With r²SCAN+rVV10, we obtain for a surface O atom (bonded to H and 2 Hf, and to Hf of the adsorbate; 0.2 Å above the adsorbate-free surface's top heavy atom) beside intact adsorbed HfCp(NMe2)3 on hydroxylated monoclinic HfO2(001) surface (7.6 bridging OH/nm²) (coverage 0.95 per nm²) (remark: partly dissociated, with a bond stretched by over 18%; at best metastable, as a reacted form is lower) a d(O–H) of 0.97 Å, an O-Hf bond length (min) of 2.26 Å, an O-Hf bond length (max) of 2.30 Å and an O–Hf bond length to the adsorbate of 2.41 Å.
With r²SCAN+rVV10, we obtain for a surface O atom (bonded to H and 2 Zr, and to Al of the adsorbate; level with the adsorbate-free surface's top heavy atom) beside the adsorbed product of the step O-H* + AlMe2(OiPr) → O-AlMe(OiPr)* + CH4 on hydroxylated monoclinic ZrO2(001), with 7.5 bridging OH per nm² (coverage 0.93 per nm²) (remark: the product may have lower forms) a d(O–H) of 0.96 Å, an O-Zr bond length (min) of 2.18 Å, an O-Zr bond length (max) of 2.30 Å and an O–Al bond length to the adsorbate of 2.10 Å.
Calculations on an O-for-As substitution adjacent to H in an interstitial position in ZB gallium monoarsenide (charge +2, Cs symmetry) with RPBE at r²SCAN's lattice yield an O–H bond length at the defect (64-site supercell, single k-point) of 0.979 Å.
With r²SCAN+rVV10, we obtain for a surface O atom (bonded to H and 2 Ti; donating an H bond to O; 1.2 Å below the adsorbate-free surface's top heavy atom; one of 2 alike) beside the adsorbed product of the step O-H* + Zr(NMe2)4 → O-Zr(NMe2)3* + HNMe2 on hydroxylated anatase TiO2(001), with 4.7 terminal OH per nm² (coverage 0.78 per nm²) (remark: the real surface's full reconstruction is left out; the product may have lower forms) a d(O–H) of 0.97 Å, an O-Ti bond length (min) of 1.91 Å, an O-Ti bond length (max) of 2.36 Å and a H···A contact length of the donated hydrogen bond (A = O) of 1.84 Å.